Simulation summary

HfO2/SiO2 bilayer on (001)-oriented Si0.75Ge0.25 epitaxially strained to the Si lattice, added P atom (bonded to 4 Si at 2.33 to 2.37 Å; 3.2 Å into the Si0.75Ge0.25 from the Si0.75Ge0.25/SiO2 interface at the channel's upper face) at P on Si's site with added H (charge 0; 1.9 Å into the Si0.75Ge0.25 from the Si0.75Ge0.25/SiO2 interface at the channel's upper face) in a stack / HSE06 ΔSCF (remark: atoms' shifts narrowly missed their lab check; one small model of the interface; the alloy is an ordered stand-in) / P 2p3/2 BE referenced to the Si0.75Ge0.25 VBM (calibrated to a single experimental peak): 129.56 eV
bare InP(110), surface P atom (bonded to 3 In, and to In of the adsorbate; 0.1 Å below the adsorbate-free surface's top heavy atom; one of 2 alike) beside the adsorbed product of the step InMe3 → InMe2* + Me*, coverage 0.68 per nm² / r²SCAN ΔSCF on r²SCAN+rVV10 geometries (remark: its lab check passed, but had no case like this; the product may have lower forms) / P 2p3/2 binding energy (referenced to the vacuum level of the adsorbate-free surface, calibrated to one measured line): 133.28 eV / P 2p3/2 chemical shift referenced to the substrate's own P 2p3/2 line: -0.04 eV / initial-state contribution to the P 2p3/2 core-level shift relative to the substrate peak: -0.14 eV / P 2p3/2 final-state shift vs. the substrate line: 0.10 eV
bare Ru(0001), P atom (bonded to 3 O and C) of intact adsorbed BuPO3H2, coverage 0.63 per nm² / PBEsol ΔSCF on r²SCAN+rVV10 geometries (remark: its lab check passed, but had no case like this) / P 2p3/2 core-level binding energy (CLBE, Fermi-level reference, aligned to one measured peak): 133.53 eV
SiO2-covered Si(110), added P atom (bonded to 3 O at 1.59 to 1.64 Å; 4.3 Å into the amorphous SiO2 from the interface) at a Si dangling bond (backed by three O) with P in place of the Si (charge 0; 4.3 Å into the amorphous SiO2 from the interface) in a stack / PBEsol ΔSCF on HSE06 geometries (remark: atoms' shifts narrowly missed their lab check; one small model of the interface) / P 2p3/2 peak position in binding energy (zero at the Si VBM, one-point experimental calibration): 132.83 eV